{"formula": "Ag2SeO4", "sg": "Fddd", "case": "gap: HSE06, wavelength: 589, thickness: 500", "xc": "r2SCAN with independent particles and HSE06's gap, at 589 nm", "refractive index at 589 nm, if that lies below the direct gap": 1.99, "birefringence at 589 nm, if that lies below the direct gap": 0.025}
{"formula": "rhombohedral ScIn(BO3)2", "sg": "No. 148", "case": "gap: HSE06, wavelength: 589, thickness: 500", "xc": "r2SCAN with independent particles and HSE06's gap, at 589 nm", "refractive index at 589 nm, if that lies below the direct gap": 1.84, "birefringence at 589 nm, if that lies below the direct gap": 0.073}
{"formula": "hexagonal Sr3(BO3)P", "sg": "No. 194", "case": "gap: HSE06, wavelength: 589, thickness: 500", "xc": "r2SCAN with independent particles and HSE06's gap, at 589 nm", "refractive index at 589 nm, if that lies below the direct gap": 2.24, "birefringence at 589 nm, if that lies below the direct gap": 0.111}
{"formula": "triclinic Mg4Hg4Si8P15N", "sg": "No. 1", "case": "gap: own, wavelength: 589, thickness: 500", "xc": "r2SCAN with independent particles and r2SCANh's gap, at 589 nm", "refractive index at 589 nm, if that lies below the direct gap": 3.41, "birefringence at 589 nm, if that lies below the direct gap": 0.125}
{"formula": "tetragonal thallium tetracyanoborate", "sg": "No. 88", "case": "gap: G0W0, wavelength: 589, thickness: 500", "xc": "r2SCAN+rVV10 with independent particles and G0W0's gap, at 589 nm", "refractive index at 589 nm, if that lies below the direct gap": 1.66, "birefringence at 589 nm, if that lies below the direct gap": 0.021}
{"formula": "rhombohedral calcium hexafluoroplatinate", "sg": "No. 148", "case": "gap: HSE06, wavelength: 589, thickness: 500", "xc": "r2SCAN with independent particles and HSE06's gap, at 589 nm", "refractive index at 589 nm, if that lies below the direct gap": 1.60, "birefringence at 589 nm, if that lies below the direct gap": 0.020}
{"formula": "tetragonal Ba3Ga2O6", "sg": "No. 139", "case": "gap: HSE06, wavelength: 589, thickness: 500", "xc": "r2SCAN with independent particles and HSE06's gap, at 589 nm", "refractive index at 589 nm, if that lies below the direct gap": 2.04, "birefringence at 589 nm, if that lies below the direct gap": 0.079}
{"formula": "GaAlS3", "sg": "Cc", "case": "gap: HSE06, wavelength: 589, thickness: 500", "xc": "r2SCAN with independent particles and HSE06's gap, at 589 nm", "refractive index at 589 nm, if that lies below the direct gap": 2.32, "birefringence at 589 nm, if that lies below the direct gap": 0.026}
{"formula": "orthorhombic potassium metatitanate", "sg": "No. 63", "case": "gap: HSE06, wavelength: 589, thickness: 500", "xc": "r2SCAN with independent particles and HSE06's gap, at 589 nm", "refractive index at 589 nm, if that lies below the direct gap": 1.81, "birefringence at 589 nm, if that lies below the direct gap": 0.071}
{"formula": "NaMnVO4", "sg": "Pnma", "case": "gap: HSE06, wavelength: 589, thickness: 500", "xc": "r2SCAN+U with independent particles and HSE06's gap, at 589 nm", "refractive index at 589 nm, if that lies below the direct gap": 2.12, "birefringence at 589 nm, if that lies below the direct gap": 0.067}
{"formula": "trigonal ordered Mg0.5Zn0.5O", "sg": "No. 156", "case": "gap: HSE06, wavelength: 589, thickness: 500", "xc": "r2SCAN with independent particles and HSE06's gap, at 589 nm", "refractive index at 589 nm, if that lies below the direct gap": 1.81, "birefringence at 589 nm, if that lies below the direct gap": 0.002}
{"formula": "orthorhombic Ca3Ti2O7", "sg": "No. 36", "case": "gap: HSE06, wavelength: 589, thickness: 500", "xc": "r2SCAN with independent particles and HSE06's gap, at 589 nm", "refractive index at 589 nm, if that lies below the direct gap": 2.17, "birefringence at 589 nm, if that lies below the direct gap": 0.036}